First-principles data

crystal  space group  system  theory  result
Cu7Au  Fm-3m  -  r2SCAN+rVV10  heat of formation 0.0 eV per atom
Cd3ZnSe2Te2  Cmm2  -  r2SCAN meta-GGA  heat of formation -0.6 eV per atom
ordered PbSe0.25Te0.75  P4/mmm  (110) biaxial strain, ε = -1.5%  HSE06 hybrid DFT  calculated E_g 0.7 eV
Al2ScInSb4  I-4  -  HSE06 hybrid DFT  calculated E_g 1.5 eV